Compound & Symmetry & System & Method & Remark & Result \\
\hline
YZnAsS & R-3m & - & DD-RSH-CAM & - & calculated smallest direct gap 1.121 eV \\
AuAg3 & I4/mmm & ε_biax = -3% in the (001) plane, all other strains zero & EAM (force field) & without LO-TO splitting & highest zone-center phonon 195 cm⁻¹ \\
MnPt8 & I4/mmm & +4.5% shear, axes [100] and [001] & DFT-PBEsol & - & lowest optical phonon at the zone centre (negative if imaginary) 96.20 cm⁻¹ \\
ScAu5Si & P4/mmm & - & DFT-PBEsol & - & volume 17.6 Å³ per atom \\
Pb2GeSn & Pmm2 & - & DFT (r2SCAN) & - & lattice constant a 4.579 Å; lattice constant b 4.608 Å; lattice constant c 13.37 Å; density 7.132 g/cm³; mean distance to the nearest neighbour 2.786 Å; shortest distance from Sn to its first shell of neighbours 2.724 Å \\
Ta3MoN4 & P-6m2 & - & SOGGA11 & - & volume 10.6 Å³ per atom \\
SrScSn & P4/nmm & - & DFT (r2SCAN) & - & density of states within about 0.2 eV of the Fermi level 1.338 states/eV per atom; Drude plasma energy (mean over directions) 1.893 eV; Drude plasma energy (in the basal plane) 2.016 eV; Drude plasma energy (along c) 1.619 eV; resistivity times mean free path, ρλ (mean over directions) 23.29 10⁻¹⁶ Ω m²; resistivity times mean free path, ρλ (in the basal plane) 21.27 10⁻¹⁶ Ω m² \\
BaPtTe & P6_3/mmc & - & DFT-PBEsol & - & elastic constant C44 27.61 GPa; Poisson's ratio (Hill average) 0.312; longitudinal speed of sound in a polycrystal 3.363 km/s; transverse speed of sound in a polycrystal 1.759 km/s; elastic Debye temperature 192.2 K \\
TaNbW2C2 & P3m1 & - & DFT (r2SCAN) & - & density of states within about 0.2 eV of the Fermi level 0.329 states/eV per atom; Drude plasma energy (mean over directions) 5.727 eV; Drude plasma energy (in the basal plane) 5.513 eV; Drude plasma energy (along c) 6.131 eV; resistivity times mean free path, ρλ (mean over directions) 11.00 10⁻¹⁶ Ω m²; resistivity times mean free path, ρλ (in the basal plane) 11.62 10⁻¹⁶ Ω m² \\
CsAlC2S3O3 & P1 & - & mBJ & - & calculated band gap 3.03 eV \\
CaZn3O4 & R3m & - & HSEsol & - & calculated smallest direct gap 2.569 eV \\
TiRuSi & Pnma & - & r²SCAN+rVV10 & - & calculated band gap 0.00 eV \\
YCu2Al & R-3m & - & PET-MAD-S 1.6 (machine-learned potential) & without LO-TO splitting & highest zone-center phonon 313 cm⁻¹ \\
V2W3 & R-3m & - & DFT (r2SCAN) & - & density 14.68 g/cm³; mean distance to the nearest neighbour 2.668 Å; lattice constant a 4.356 Å; lattice constant c 13.49 Å; mean distance from the W site to its 8 nearest neighbours 2.677 Å \\
CoNiCu4 & P2/m & - & OFR2 & - & density of states within about 0.4 eV of the Fermi level 0.649 states/eV per atom; spin polarisation near the Fermi level -42.87 %; largest spin moment on one atom 1.735 μB \\
Sn3PtS4Se2Te2 & P1 & - & B3PW91 & - & calculated band gap 1.31 eV \\
Zr3AlC & Pm-3m & - & PET-MAD-S 1.6 (machine-learned potential) & without LO-TO splitting & highest zone-center phonon 592 cm⁻¹ \\
GaIn4P2As3 & I-4m2 & - & B3LYP & - & volume 27.4 Å³ per atom \\
Pt2S2SeTe & Pm & +1.5% shear, axes [010] and [100] & r²SCAN+D3(BJ) & - & mean distance to the nearest neighbour 2.479 Å; shortest distance from S to its first shell of neighbours 2.436 Å; longest distance from S to its first shell of neighbours 2.480 Å \\
CoPtF6 & R-3 & at 3 GPa & SCAN+rVV10 & - & calculated band gap 1.67 eV \\
BaSrCa2Zn & P4/mmm & - & DFT (LDA) & - & calculated band gap 0.00 eV \\
Zn4SSe3 & Cm & -1% isotropic strain within the (001) plane & DFT (r2SCAN) & - & lowest optical phonon at the zone centre (negative if imaginary) 56.22 cm⁻¹; mean electronic relative permittivity 6.156; long-wavelength refractive index (mean over directions) 2.481 \\
CoAsS & P2_13 & - & DFT-PBEsol & - & calculated smallest direct gap 1.136 eV \\
Ga7P2As2Sb3 & I-4m2 & - & DFT (r2SCAN) & - & lowest optical phonon at the zone centre (negative if imaginary) 43.53 cm⁻¹; mean lattice thermal conductivity at 300 K 18.14 W/(m K); lattice thermal conductivity across the c axis at 300 K 21.84 W/(m K); mean lattice thermal conductivity at 300 K with a single isotope of each element 18.52 W/(m K) \\